First-principles data

compound; space group; theory; states at Fermi level [per eV per atom]
intermetallic ThNi₂; P6/mmm, No. 191; r²SCAN; 1.079
strontium copper ruthenium oxide Sr₂CuRuO₆; P4/mbm, No. 127; r²SCAN; 0.147
AgCu6O8; Pmn21; r²SCAN; 0.204
Sc3Zr2Bi3; P63/mcm; r²SCAN+rVV10; 0.45
Nb₈O₉N₇; P1, No. 1; r²SCAN; 0.29
gadolinium iridium telluride Gd₃Ir₂Te; Pmn2₁, No. 31; r²SCAN+rVV10; 0.40
Ni9Be3Si4; Pm-3m; r²SCAN; 0.472
cobalt ruthenium aluminum boride Co₁₅RuAl₁₅B; Cm, No. 8; r²SCAN; 0.155
Y₁₅Ga₃TeS₁₁; P1, No. 1; r²SCAN; 0.31
intermetallic Li₄Pt₂₁Cu₁₄; C2/m, No. 12; r²SCAN; 0.44
Cs₄B₅C₂₅; Amm2, No. 38; r²SCAN; 0.13